DFT results

Q: What does DFT-PBEsol give for Al₂Ni₄SnY [R-3m, No. 166] (cell parameters taken from YNi₄GaAl₂)?
A: The bulk modulus B_0 is 149 GPa.

Task: estimate the SevenNet-0 (machine-learned potential) result for CuIn₄Ni₂ [R-3m, No. 166].
Answer: bulk modulus B_0 78 GPa

Q: What does DFT-PBEsol give for AgFe₂Mg₃ [P4/mmm, No. 123]?
A: The bulk modulus B_0 is 82 GPa.

Q: What does rev-vdW-DF2 give for I₄SrV [P2/m, No. 10]?
A: The bulk modulus B_0 is 15 GPa.

Task: estimate the DFT (r2SCAN) result for Ir₂Mo₃NiSi₃ [P3m1, No. 156] (cell parameters taken from Mo₃Co₂NiSi₃).
Answer: bulk modulus B_0 333 GPa

Task: estimate the PET-OMat-S (machine-learned potential) result for As₂Bi₂Ni₂Pd₂Zr₃ [Pm, No. 6].
Answer: bulk modulus B_0 102 GPa

Task: estimate the DFT-PBEsol result for LaO₂TeY [I4mm, No. 107].
Answer: bulk modulus B_0 79 GPa

Q: What does MACE-MPA-0 (machine-learned potential) give for Fe₃MnNi₃Pt [Cm, No. 8] (remark: not the ground state)?
A: The bulk modulus B_0 is 173 GPa.